Calculated properties

formula & space group & functional & result \\
\hline
C$_6$H$_{11}$NSe$_5$ & P1 & HSE06+D3(BJ) & theoretical smallest direct gap 2.381 eV \\
YRh2GaGe & P4/nmm & r²SCAN & density of states within about 0.2 eV of the Fermi level 0.585 states/eV per atom \\